{"compound": "phenacite-type dilithium molybdate", "method": "DFT-PBE", "unit-cell parameter a [Å]": 14.520, "cell parameter along the c axis [Å]": 9.677, "experiment": "a = 14.338, c = 9.588 Å"}